DFT results

MgNi$_2$Sn (space group Fm$\bar{3}$m, No. 225) by r²SCAN => computed bandgap energy 0.00 eV